At the hybrid DFT (HSE06) level, a tungsten substitutional on hafnium in m-hafnium dioxide (charge -1, spin 3/2, about C1 symmetry, nucleus: W with 7 O at 2.03 to 2.72 Å, part of the defect and with the most spin) (remark: transition-metal guests' couplings missed their lab check; much of the isotropic part may be the PAW potential's error; the PAW potential made test molecules' isotropic parts too large; the orbital term is left out, and may be large; the isotropic part lacks core polarization; in a test radical the isotropic part was over 25% off the all-electron value) shows a tungsten-183 principal hyperfine parameter of least magnitude of -168 MHz, a principal ¹⁸³W hyperfine coupling constant (second largest in magnitude) of -172 MHz and a largest-magnitude principal value of the ¹⁸³W hyperfine tensor of -175 MHz.